Crystal  System  Functional  Remark  s-channel spin population in the atom's projector augmented-wave sphere [electrons]
amorphous InGaZnO4  H atom (neighbours Ga at 1.73 Å (which has 4 O), In at 2.05 Å (4 O); nearest O at 2.45 and 2.50 Å) at an O vacancy holding one H (charge 0; as H on metal; the missing O was bonded to 1 In, 1 Ga and 1 Zn; nearest metals Ga at 1.9 Å, Zn at 1.9 Å, In at 2.5 Å, Ga at 2.6 Å and In at 2.9 Å)  LAK on r2SCAN geometries  a learned potential made the glass; it may ionize in a larger cell; this form is never the stable one in HSE06  0.011